monoclinic ZrO2 (P21/c), Al on Zr's site next to C on O's site, charge +2, spin 1/2, on the O site with 3 Zr at a mean 2.09 Å, about C1 symmetry, nucleus: Zr with 7 O at 2.08 to 2.30 Å, 3.21 Å from the atom with the most spin
functional: PBEsol on HSE06 geometries
e²qQ/h (⁹¹Zr): -31.1 MHz
spin-up minus spin-down electron count in the atom's Voronoi cell: 0.016 electrons